Simulation summary

At the DFT-LDA level, IrRhZnGa (F-43m) shows an average volume per atom of 13.1 Å³/atom.
At the r²SCAN level, GaAs (P6₃/mmc, #194) shows a density of 6.285 g/cm3, a mean NN distance of 2.674 Å, a length of lattice vector a of 3.737 Å, a lattice constant c of 6.318 Å and a mean Ga-site bond distance (CN = 6) of 2.674 Å. In the lab, GaAs (zincblende, F-43m) shows a density of 5.317 g/cm³ (300 K).